Calculated properties

Calculations on Ag$_5$In$_2$O$_6$ (P-31m) with DFT-r2SCAN yield a volume of 14.2 Å³/atom.
Calculations on Ho$_2$CoC (P6$_3$/mmc) with DFT-r2SCAN yield a volume of 18.7 Å³/atom.
With r2SCAN+U+rVV10, we obtain for BaSrNiWO$_6$ (F-43m) a calculated energy band gap of 3.62 eV.
With DFT-r2SCAN, we obtain for the (110) Ti$_2$VO$_5$ surface (Cmcm) a γ$_{surf}$ of 0.90 J/m^2.
With DFT-r2SCAN, we obtain for K2MgS2 (Ibam) a volume of 27.6 Å³/atom.
With r2SCAN+U, we obtain for monoclinic iron phosphate a heat of formation of -2.19 eV/atom. As measured, FePO4 (phase not stated) has a formation enthalpy of -299.6 kcal/mol (298 K).
Calculations on a dilute Ta solute in Ti8CN4 (P-4m2) with DFT-r2SCAN yield a solution energy of Ta relative to its pure element of 0.36 eV, an enthalpy of solution of Ta at saturation of 0.47 eV and a change in supercell volume due to one Ta atom of 1.1 Å3.
With DFT-r2SCAN, we obtain for BaPb$_3$O$_4$ (P-62c) a shear modulus of 18 GPa and a Young modulus of 45 GPa.
With r2SCAN+rVV10, we obtain for MoGa$_{31}$Sb$_8$As$_{24}$ (Cm) a shear modulus of 37 GPa and a Young modulus of 93 GPa.
With DFT-r2SCAN, we obtain for barium metavanadate (BaV$_2$O$_6$) (C222) a calculated min. direct gap of 3.19 eV.
With r2SCAN+rVV10, we obtain for lithium fluoride (LiF) a heat of formation of -3.20 eV/atom. Measurements on it find a formation enthalpy of -616 kJ/mol (298 K).
Calculations on Sr$_3$Si$_2$As$_4$ (C2/c) with DFT-r2SCAN yield a formation energy E$_f$ of the most favorable swap defect between two different elements of 2.22 eV.
With DFT-r2SCAN, we obtain for HfTi$_2$P (Cmcm) a shear modulus of 87 GPa and a Young modulus of 218 GPa.
Calculations on the (201) Sc$_4$GeTe$_3$ surface (Cmmm) with DFT-r2SCAN (remark: on (201), next to Ge and Sc) yield a kinetic barrier to dissociation of surface-bound H$_2$ with the r2SCAN meta-GGA of 0.75 eV, an activation barrier E$_a$ for dissociative adsorption of H$_2$(g) calculated with the r2SCAN functional of 0.531 eV, a DFT-r2SCAN energy of side-by-side H$_2$ dissociation products of 0.44 eV and an E$_{TS}$ for H$_2$ dissociation in r2SCAN of 0.53 eV.
Calculations on RbNpO$_3$ (Pm-3m) with r2SCAN+rVV10 yield a volume of 15.8 Å³/atom.
Calculations on SrSnO2 (Pmmn) with DFT-HSE06 yield a calculated min. direct gap of 1.89 eV.
With HSEsol, we obtain for Ag$_{16}$Cd$_7$SnSi$_8$S$_{32}$ (Cm) a calculated energy band gap of 2.04 eV.
Calculations on ScInTe$_2$ (R-3m) with DFT-r2SCAN yield a shear modulus of 23 GPa and a Young modulus of 56 GPa.
With r2SCAN+rVV10, we obtain for the (-111) PtTe$_7$Se$_{32}$ surface (P1) (remark: perhaps lowered by a distortion) a γ$_{surf}$ of 0.24 J/m^2.
With r2SCAN+rVV10, we obtain for Ba$_2$InI (Cmcm) a theoretical density of 5.52 g/cm³, an E$_{hull}$ (compound itself excluded from the hull) of 62 meV per atom, an atomisation energy per atom of 3.18 eV/atom and a total DOS at the Fermi energy of 0.18 per eV per atom.
With RPBE, we obtain for the (130) Hf$_3$Cu$_2$Ge$_3$ surface (Cmcm) an oxygen adsorption energy calculated with the RPBE functional of -2.92 eV, a DFT-RPBE CO adsorption energy of -1.85 eV and a RPBE-calculated ΔE$_{ads}$(O) − ΔE$_{ads}$(CO) of -1.08 eV.
Calculations on gallium antimonate (GaSbO$_4$) (Cmmm) with DFT-HSE06 yield a calculated min. direct gap of 3.05 eV and a calculated band gap with SOC of 3.06 eV.
Calculations on a neutral O vacancy in HfMoO4 (C2/m) with DFT-r2SCAN yield a change in total cell magnetization due to one vacancy of 0.00 μB.
With DFT-r2SCAN, we obtain for rock-salt thorium mononitride a magnetization M of 0.00 μ_B/atom.
Calculations on brownmillerite barium indate with DFT-r2SCAN yield a theoretical density of 6.33 g/cm³, an E$_{hull}$ (compound itself excluded from the hull) of 1 meV per atom and an atomisation energy per atom of 4.88 eV/atom.
Calculations on Hf$_{36}$Cl (P-3m1) (ISPIN = 1) with DFT-r2SCAN yield a theoretical density of 13.04 g/cm³, an atomisation energy per atom of 6.25 eV/atom and a total DOS at the Fermi energy of 0.63 per eV per atom.
Calculations on the (110) Nb$_{21}$S$_8$ surface (I4/m) with DFT-r2SCAN yield a work function φ of 3.75 eV.
With DFT-r2SCAN, we obtain for W$_{15}$PtC$_{16}$ (Fmm2) a magnetization M of 0.00 μ_B/atom.
With r2SCAN+U, we obtain for the (11-26) MgFe$_2$Ti$_2$Sn(PO$_4$)$_6$ surface (R3) (remark: perhaps lowered by a distortion) a γ$_{surf}$ of 0.61 J/m^2.
With r2SCAN+rVV10, we obtain for the (021) surface of Na2HfTe3 (C2/m) a γ$_{surf}$ of 0.44 J/m^2.
Calculations on SrFeTeO$_6$ (C2) with r2SCAN+U (remark: the magnetic order is undecided) yield a largest atomic magnetic moment of 3.40 μB, a μ$_{0M}$ of 0.38 T and a min(E$_{non}$-FM) − E$_{FM}$ of 0.0 meV per magnetic atom.
With DFT-r2SCAN, we obtain for Ba$_6$Pd$_2$Ag (P-31m) a calculated energy band gap of 0.00 eV.